PBEsol ΔSCF on r²SCAN+rVV10 geometries run on clean TiN(100) slab, surface Ti atom (bonded to 5 N, and to Cl of the adsorbate; level with the adsorbate-free surface's top heavy atom; one of 4 alike) beside intact adsorbed MoCl5, coverage 0.86 per nm² (remark: its lab check passed, but had no case like this; may be in another magnetic state; its calibration, in a metal, may not carry over) finished: E_B(Ti 2p3/2) (E_F = 0, calibrated to one experimental line) = 454.84 eV
r²SCAN ΔSCF on r²SCAN+rVV10 geometries run on clean (001)-oriented C54 TiSi₂ surface, surface Ti atom (bonded to 8 Si, and to Br of the adsorbate; level with the adsorbate-free surface's top heavy atom) beside intact adsorbed HBr, coverage 0.64 per nm² (remark: its lab check passed, but had no case like this; the thin slab distorts; the surface is metastable, as it has a lower form; its calibration, in a metal, may not carry over; at best metastable, as a reacted form is lower) finished: E_B(Ti 2p3/2) (E_F = 0, calibrated to one experimental line) = 453.86 eV
r²SCAN ΔSCF run on TiN(001)/a-HfO₂/TiN(001) stack with 5.2 extra O atoms per nm², Ti atom (bonded to 1 F at 1.92 Å and 5 N at 2.08 to 2.17 Å; bonded to the added F; in the electrode's outer plane) at F on O's site (1.9 Å into the amorphous HfO2 from the electrode's outer plane) in a stack (remark: atoms' shifts narrowly missed their lab check; one small model of the interface; the stack has a lower, rebuilt form) finished: E_B(Ti 2p3/2) relative to E_F, calibrated to one measured peak = 455.97 eV, Ti 2p core-level shift relative to the mean binding energy inside the defect-free electrode = 0.92 eV